a-SiO2 (4.1 OH/nm²), reaction O-H* + Ru(C6H6)(chd) → O-Ru(C6H6)(chd·H)* (Ru(C6H6)(chd) = (benzene)(1,3-cyclohexadiene)ruthenium) at a full inhibitor layer of (dimethylamino)trimethylsilane (bound by SiMe3(NMe2) + H* → SiC3H9* + C2H7N; 2.8 per nm²), less one molecule per cell,, 1.45 nm² supercell, gas pressure 10 Pa by transition-state theory on rev-vdW-DF2//r2SCAN+rVV10 (remark: not checked against measurements; an unconfirmed saddle; one patch of a glass that a learned potential made; the slab has a lower form; with estimated vibrations) -> Arrhenius activation energy of the reaction from the adsorbed state at 250 °C 1.37 eV, log10 of the rate constant from the adsorbed state in s⁻¹ at 250 °C -0.7, log10 of the reverse rate constant in s⁻¹ at 250 °C 8.0, base-10 logarithm of the per-site forward rate in s⁻¹ at 250 °C, assuming no reverse reaction -9.9
Cu (111), bare, reaction Hf(NMe2)4 → Hf(NMe2)3* + NMe2* (Hf(NMe2)4 = tetrakis(dimethylamido)hafnium) at a full inhibitor layer of 1-hexyne (bound by BuCCH → C6H9* + ½ H2; 6.1 per nm²), 1.48 nm² supercell, gas pressure 10 Pa by transition-state theory on r2SCAN+rVV10 (remark: not checked against measurements; a surface atom is drawn up, over an unknown barrier; from a constrained structure, not a true saddle; its electronic state is in doubt; with estimated vibrations) -> Arrhenius activation energy of the reaction from the adsorbed state at 250 °C 4.33 eV, log10 of the frequency factor for reaction of the adsorbed molecule in s⁻¹ at 250 °C 9.9, log10 of the rate constant from the adsorbed state in s⁻¹ at 250 °C -31.8, log10 γ (γ = reaction probability per collision) at 250 °C -47.5